DFT results

With SevenNet-l3i5 (machine-learned potential), we obtain for orthorhombic Ba2Ca2TiRuO8 in Amm2 (remark: doubtful: the cell and its end members may not have kept one structure) a mixing enthalpy with respect to I4mm BaCaRuO4 and I4mm BaCaTiO4 of -4.658 meV per atom.